Computed values

PBE gives the (101̄0) facet of rhombohedral nickel monoaluminide (space group R3̄m) (5.5 Å thick) an average DOS within approximately ±0.2 eV of the Fermi level of 0.738 states/eV per atom.
PBEsol predicts that the (110) facet of zinc blende indium antimonide (space group F4̄3m) (13.9 Å thick) has a mean distance to the closest neighbouring atom of 2.805 Å, a distance between the top and bottom atomic planes of the slab of 12.11 Å and a shortest interatomic contact of 2.791 Å.
PBE gives monoclinic Au₄Cu (space group C2/m) a formation energy per atom of 0.0 eV/atom.
PBE predicts that the (11-20) surface of ZnHgSTe (space group R3m) (8.6 Å film) has a mean distance to the closest neighbouring atom of 2.441 Å, a distance between the top and bottom atomic planes of the slab of 7.067 Å and a shortest interatomic contact of 2.279 Å.
Experiment gives bulk Au (Fm-3m) a band gap of 0 eV (a metal, no gap). PBE+D3(BJ) predicts that the (311) facet of fcc gold (11.1 Å thick) has a calculated bandgap of 0.0 eV.
PBEsol gives AgAu3 (space group P-3m1) an average DOS within approximately ±0.4 eV of the Fermi level of 0.274 states/eV per atom, a maximum zone-centre phonon frequency ω_max of the modelled cell of 183.0 cm⁻¹ and an enthalpy of mixing ΔH_mix with respect to pure P63/mmc gold and P63/mmc silver of -21.04 meV per atom.
PBEsol predicts that substitutional Te on the Cl site (Te_Cl) in a sheet of Ge₄P₂BrCl (on 1 of 4 sublattice sites) (remark: doubtful: the moment doesn't fit the electron count, so bands are partly filled on this k-mesh) has a total spin moment per cell of 0.555 Bohr magnetons and a largest on-site spin moment of 0.075 Bohr magnetons.
PBE gives the (110) facet of chalcopyrite silver indium sulfide (6.3 Å thick) a mean distance to the closest neighbouring atom of 2.453 Å, a distance between the top and bottom atomic planes of the slab of 4.818 Å and a shortest interatomic contact of 2.396 Å.
PBEsol gives substitutional Sb on the Ge site (Sb_Ge) (site 5 of 6) in monoclinic ordered Sn₀.₄Ge₀.₆ (space group Cm) (doped with 8.33% antimony) an average DOS within approximately ±0.4 eV of the Fermi level of 0.169 states/eV per atom.
LDA predicts that the (110) facet of cubic lithium hydride (space group Fm3̄m) (11.4 Å thick) (remark: doubtful: it includes the strain energy of another functional's geometry) has an E_surf of 0.9 J m⁻².
WC predicts that the (001) facet of monoclinic zinc tungstate (12.3 Å thick) has an IP of 7.7 eV.
PW91 gives substitutional Ag on the Pd site (Ag_Pd) in monoclinic Sr₂Pd₂In (space group C2/c) (doped with 25% silver) an average DOS within approximately ±0.4 eV of the Fermi level of 0.521 states/eV per atom.
r²SCAN predicts that a (112̄0)-oriented film of yttrium orthoaluminate (around 8 Å in thickness, indices relative to the ordered structure's axes, outermost O exchanged for Se) has an IP of 7.3 eV.
LDA gives substitutional Au on the Pd site (Au_Pd) in kotulskite (palladium monotelluride) (on 1 of 16 sublattice sites) an average DOS within approximately ±0.4 eV of the Fermi level of 0.517 states/eV per atom.
SevenNet-0 (machine-learned potential) gives trigonal InAlSbAs (space group P3m1) an elastic modulus C44 of 16.39 GPa, an isotropic Poisson ratio (VRH) of 0.341, a polycrystalline P-wave velocity of 3.890 km/s, a polycrystalline shear wave velocity of 1.910 km/s and a θ_D from elastic constants of 205.7 K.
PBE+D3(BJ) gives substitutional Ti on the Sn site (Ti_Sn) (next to 6 S) in trigonal ordered SnS₁.₅Se₀.₅ (space group P3m1) (+1% biaxial strain in the (0001) plane, 1/8 doping) a substitution energy E_sub of -1.7 eV.
PBE+D3(BJ) predicts that a neutral missing S atom (V_S) (site 3 of 4) in rhombohedral ordered W₀.₅Mo₀.₅S₂ (space group R3m) (24 atoms/cell) has an avg. 1NN radial relaxation around the defect (+ outward, − inward) of -0.039 Å and a displacement d_max of the most displaced host atom of 0.050 Å.
r²SCAN gives the (112̄0) facet of rhombohedral KYS₂ (space group R3̄m) (4.1 Å thick) an E_surf of 0.6 J m⁻².
PET-OMat-S (machine-learned potential) gives the (11-20) surface of Y3C2Br (space group P-3m1) (7.2 Å film) an E_surf of 1.2 J m⁻².
HSE06@PBE predicts that a 2D form of trigonal ordered In₀.₅Ga₀.₅Se (space group P3̄m1) (1L) has a calculated bandgap of 2.3 eV.
PBE gives the (110) surface of Ni2GeSi (space group Pmm2) (6.8 Å film) a work function of 4.5 eV.
revPBE gives a neutral Se vacancy in Ca4Te3Se (space group Pm-3m) (32-atom cell, from the pure elements) (remark: doubtful: it includes the strain energy of another functional's geometry) an energy of formation of 5.4 eV.
PBE predicts that TaNb3Al12 (space group Pmmm) has a unit cell dimension a of 3.851 Å, a length of lattice vector b of 7.705 Å and a cell parameter along the c axis of 8.617 Å.
PBEsol predicts that the (010) facet of orthorhombic ScZrGa₂Ge₂ (space group Amm2) (3.9 Å thick) has an E_surf of 1.4 J m⁻².